Simulation summary

PBEsol+DMFT gives Mo3Cr in P4/mmm a max. long-lived d moment (PM state) of 0.195 μB, a max. instantaneous d moment of 1.943 μB and a quasiparticle mass renormalisation of 1.183.